Calculated properties

Crystal; System; Method; Remark; Result
α-quartz SiO₂(0001) with a surface concentration of geminal silanols of 9.7 × 10¹⁴ cm⁻²; ordered monolayer of the aminosilane C15H35NOSi (O-H* + R-SiMe2(NMe2) → O-SiMe2R* + HNMe2, R = 11-hydroxyundecyl), 1.95 molecules per nm², 2 per cell; optB88-vdW on rev-vdW-DF2 geometries; not checked against measurements; per-molecule reaction energy ΔEr (from the uncoated surface and gaseous reactant, ΔEr < 0 favorable) -1.75 eV
(111) face of bare silver; ordered monolayer of the carboxylic acid C9H18O2 (R-COOH → RCOO* + ½ H2, R = octyl), 5.56 molecules per nm², 2 per cell; rev-vdW-DF2; not checked against measurements; "per-molecule reaction energy ΔEr (from the uncoated surface and gaseous reactant, ΔEr < 0 favorable) -0.88 eV; monolayer formation energy per unit area from the uncoated surface and the gas (negative if favourable) -4.9 eV/nm²; Φ_bare 4.77 eV"
bare Pt(111); ordered monolayer of the thiol C6H6S (R-SH → RS* + ½ H2, R = phenyl), 5 molecules per nm², 2 per cell; rev-vdW-DF2; not checked against measurements; "per-molecule reaction energy ΔEr (from the uncoated surface and gaseous reactant, ΔEr < 0 favorable) -1.52 eV; monolayer formation energy per unit area from the uncoated surface and the gas (negative if favourable) -7.6 eV/nm²; Φ_bare 5.96 eV"
bare Cu(100); ordered monolayer of the amine C4H11N (R-NH2 → RNH2*, R = butyl), 3.94 molecules per nm², 1 per cell; optB88-vdW on rev-vdW-DF2 geometries; not checked against measurements; per-molecule reaction energy ΔEr (from the uncoated surface and gaseous reactant, ΔEr < 0 favorable) -1.11 eV